[r²SCAN] Ca substituting for Al at the (10-14) twin boundary in corundum Al2O3, charge -1, one solute atom per 0.67 nm² (remark: not checked against measurements; no finite-size charge correction; the two grains differ in potential): segregation energy from a substitutional site in bulk Al2O3 (negative if bound) (most stable site) = -1.99 eV